Calculated properties

We ran ωB97M-V//r2SCAN+rVV10 on acetylacetone (enol) adsorbed on bare α-Al2O3(0001) (coverage 0.73 per nm², intact) (remark: at best metastable, as a reacted form is lower in r2SCAN+rVV10) and found that its binding energy to the surface (negative if bound) is -2.17 eV. We ran r2SCAN on an O interstitial (Oᵢ) in c-indium oxide (charge +1, C1 symmetry, local vibrational mode: the only one, mainly a stretch of O-O) (remark: its lab check passed, but had no case like this) and found that its Δω_harm (¹⁶O → ¹⁸O at the defect O) is -29.4 1/cm and its harmonic ¹⁶O → ¹⁸O isotope shift for an O atom 1.36 Å from the defect O atom is -28.8 1/cm. We ran r2SCAN+rVV10//rev-vdW-DF2 on CH₃CH(CH₃)NC(CH₃)NC(CH₃)CH₃ on Ni-terminated δ-Ni₂Si(100), indexed with b < a < c (remark: the same calculation in rev-vdW-DF2 missed its lab check on binding energies) and found that its harmonic free energy of adsorption at 10 Pa and 200 °C is -1.23 eV, its harmonic free energy of adsorption at 10 Pa and 300 °C is -0.90 eV and its harmonic free energy of adsorption at 10 Pa and 400 °C is -0.58 eV. When the reaction Hf(MeCp)2Me(OMe) → Hf(MeCp)2(OMe)* + Me* (Hf(MeCp)2Me(OMe) = methoxo(methyl)bis(methylcyclopentadienyl)hafnium) on hydroxylated ZrO₂(1̄11) in the monoclinic phase, with 4.5 bridging OH/nm² (1.33 nm² cell) is calculated with ωB97M-V//r2SCAN+rVV10 (remark: r2SCAN+rVV10 missed its lab check on barriers; includes a rearrangement of the surface), the activation barrier relative to the adsorbed state is 1.14 eV. We ran HSE06 on r2SCAN geometries on an O atom (neighbours Ga at 1.85 Å (which has 4 O), Ga at 1.96 Å (4 O), Ga at 2.07 Å (5 O); 2.6 Å from the defect) at an O vacancy (charge +1; the missing O was bonded to 3 Ga; nearest metals Ga at 1.7 Å, Ga at 2.3 Å, Ga at 3.1 Å, Ga at 3.3 Å and Ga at 3.6 Å) in amorphous Ga2O3 (remark: a learned potential made the glass; this form is never the stable one in HSE06) and found that its s-orbital spin population in the atom's PAW sphere is 0.006 electrons and its p contribution to the atom's net spin in its projector augmented-wave (PAW) sphere is 0.040 electrons. We ran B2GP-PLYP-D3(BJ)//ωB97X-D3(BJ) on the dissociation of gaseous Ti(SH) into Ti and SH (remark: not checked against measurements; a ground state's spin is unsure) and found that its bond dissociation energy at 0 K is 3.04 eV. We ran PBEsol on r2SCAN geometries on an excess Bi atom dissolved in fluorosilicate glass (SiOF) at 7% F (charge +1, Fermi level at mid-gap, mean over cells' lowest sites) (remark: not checked against measurements; the glass is a bond-switching model) and found that its solution energy referenced to bulk Bi is 3.01 eV and its solution energy (atomic Bi reference) is 0.11 eV. We ran ωB97M-V//ωB97X-D3(BJ) on gaseous SnCl3Br (name: bromotrichlorotin) and found that its tin 5s content of the orbital containing the added electron in the relaxed negative ion is 34 %, its chlorine 3p content of the orbital containing the added electron in the relaxed negative ion is 29 %, its bromine 4p content of the orbital containing the added electron in the relaxed negative ion is 23 %, its tin 5p content of the orbital containing the added electron in the relaxed negative ion is 10 % and its RMS orbital radius of the additional electron in the relaxed negative ion is 2.4 Å. When a Zn atom (bonded to 5 O at 2.02 to 2.36 Å) in amorphous In-Zn oxide (In:Zn = 1:3) (defect-free, quenched sample 2) is calculated with r2SCAN with semicore states (remark: such values missed their lab check; a learned potential made the glass), the ⁶⁷Zn quadrupolar coupling constant C_Q is 16.5 MHz. We ran HSE06 on an O atom (bonded to 3 Hf at 1.94 to 2.09 Å; 5.5 Å into the amorphous HfO2 from the interface) in a stack of HfO₂ on the In-terminated (001) face of InAs (remark: one small model of the interface) and found that its ground-state O partial charge from intrinsic atomic orbitals is -0.70 e. We ran transition-state theory on HSE06-D3(BJ)//r2SCAN+rVV10 on the reaction O-H* + Hf(MeCp)2Me(OMe) → O-Hf(MeCp)2(OMe)* + CH4 (Hf(MeCp)2Me(OMe) = methoxo(methyl)bis(methylcyclopentadienyl)hafnium) on a-WO₃ with 4.1 OH/nm² (W native oxide model) (1.46 nm² cell, gas at 10 Pa) (remark: r2SCAN+rVV10 missed its lab check on sticking probabilities; an approximate top, which may be no true saddle; one patch of a glass that a learned potential made) and found that its log10 of the net rate per site in s⁻¹ at 150 °C, ignoring competing reactions is 4.1, its log10 of the net rate per site in s⁻¹ at 250 °C, ignoring competing reactions is 4.1, its log10 of the net rate per site in s⁻¹ at 350 °C, ignoring competing reactions is 4.0 and its log10 of the net rate per site in s⁻¹ at 450 °C, ignoring competing reactions is 3.9. We ran HSE06 on the vacancy-F pair (Va_O–F_O) in rutile tin dioxide [P4₂/mnm, No. 136] (in its lowest form at each charge) (remark: not checked against measurements) and found that its relaxation volume in charge state +1 with the Fermi level at the valence band maximum is 3.0 Å3, its relaxation volume in charge state +1 with the Fermi level at the conduction band minimum is 11.9 Å3, its dE_f/dε_∥ ((001) biaxial strain, tension positive, charge state +1, E_F = E_VBM) is -136 meV/% and its dE^f/dε under [100] uniaxial tension, charge state +1, E_F = E_V is -28 meV/%.